formula & space group & theory & result \\
\hline
triclinic CdCoP$_{2}$O$_{7}$ & P1 & r²SCAN+U shifted to the HSE06 gap & RI (long-wavelength limit) 1.72; electronic dielectric constant 2.97; optical constant n at 589 nm 1.74; long-wavelength Δn 0.029; birefringence (λ = 589 nm) 0.031; Abbe number 61 \\
cubic K$_{2}$LiFeCl$_{6}$ & Fm-3m & r²SCAN+U shifted to the HSE06 gap & RI (long-wavelength limit) 1.81; electronic dielectric constant 3.29; optical constant n at 589 nm 1.90; Abbe number 10; photon energy at which the direct absorption coefficient reaches 1 μm⁻¹ 3.12 eV; calculated onset energy in excess of the band gap E$_{g}$ 0.24 eV \\
BaZnCr2O8 & R-3 & r²SCAN shifted to the HSE06 gap & RI (long-wavelength limit) 2.14; electronic dielectric constant 4.57; optical constant n at 589 nm 2.22; long-wavelength Δn 0.060; birefringence (λ = 589 nm) 0.069; Abbe number 18 \\
rhombohedral Rb$_{2}$LiRh$_{3}$F$_{12}$ & R-3m & r²SCAN shifted to the HSE06 gap & RI (long-wavelength limit) 1.67; electronic dielectric constant 2.80; optical constant n at 589 nm 1.72; long-wavelength Δn 0.039; birefringence (λ = 589 nm) 0.068; Abbe number 20 \\